TiSi (Fm-3m, no. 225) by SCAN => mean atomic volume 16.4 Å³ per atom
AgCuZn2 (Pmm2, no. 25) by DFT-PBEsol (remark: without LO-TO splitting) => highest optical phonon frequency at Γ 218 cm⁻¹
GdScO3 (Pnma, no. 62) by DFT-PBEsol => largest atomic spin magnetic moment 6.850 μ_B
La3Tl3S3Te2Se (Cm, no. 8) by DFT-r2SCAN => directional harmonic mean hole mass ⟨1/m_h*⟩⁻¹ 0.454 m₀, max. Γ phonon freq. (computed cell) 221.7 cm⁻¹, excess enthalpy over a mechanical mixture of R3m LaTlSSe and R3m LaTlSTe 1.664 meV atom⁻¹